* B11 ZrAg in P4/nmm, at 12 GPa: r2SCAN basal-plane ρλ 11.32 10⁻¹⁶ Ω m², c-axis resistivity–mean free path product 15.36 10⁻¹⁶ Ω m²
* Ti in Fm-3m, +1.6% biaxial strain in the (111) plane: optB86b-vdW basal-plane ρλ 5.314 10⁻¹⁶ Ω m², c-axis resistivity–mean free path product 5.801 10⁻¹⁶ Ω m², energy difference ΔE with respect to the unstrained lattice 4.658 meV per atom, average of the two in-plane principal stresses (tension taken as positive) 3.101 GPa
* AlB2-type YB2 in P6/mmm, -3.6% biaxial strain in the (0001) plane, other dimensions held: PBE basal-plane ρλ 9.021 10⁻¹⁶ Ω m², c-axis resistivity–mean free path product 13.77 10⁻¹⁶ Ω m², energy difference ΔE with respect to the unstrained lattice 43.78 meV per atom, average of the two in-plane principal stresses (tension taken as positive) -17.14 GPa
* AlCuNi in #107: r2SCAN basal-plane ρλ 7.185 10⁻¹⁶ Ω m², c-axis resistivity–mean free path product 7.899 10⁻¹⁶ Ω m²